Simulation summary

When tetragonal SrGa$_{4}$ intermetallic (No. 139) is calculated with DFT-PBEsol, the heat of formation is -0.45 eV/atom.